First-principles data

| compound | case | method | remark | transition-state energy referenced to the reactants at infinite separation [eV] |
|---|---|---|---|---|
| a-SiO2 slab with 4.1 surface OH per nm² | reaction O-[C3H9Si]* + Ir(acac)3 → O-Ir(acac)2* + [C3H9Si]acac (Ir(acac)3 = tris(acetylacetonato)iridium) at a full inhibitor layer of (dimethylamino)trimethylsilane (bound by SiMe3(NMe2) + H* → SiC3H9* + C2H7N; 2.8 per nm²), 1.45 nm² of surface per supercell | ωB97M-V//r2SCAN+rVV10 | not checked against measurements; from a constrained structure, not a true saddle; one patch of a glass that a learned potential made; the slab has a lower form | 3.64 |